Computed values

Formula & System & Theory & Remark & A$_{iso}$(⁷⁵As) [MHz] & Axial component T of the As-75 hyperfine tensor (A∥ = a$_{iso}$ + 2T) [MHz] \\
\hline
gallium(III) arsenide (GaAs) & hydrogen interstitial defect paired with a substitutional selenium impurity at the arsenic site (H$_{i}$–Se$_{As}$), charge +1, spin 1/2, about C3v symmetry, nucleus: As with 4 Ga at 2.44 to 2.45 Å, 8.56 Å from the atom with the most spin, mean of 3 alike & HSE06 & this charge is never the stable one; the isotropic part lacks core polarization; in a test radical the isotropic part was over 25% off the all-electron value & 19.3 & 3.93 \\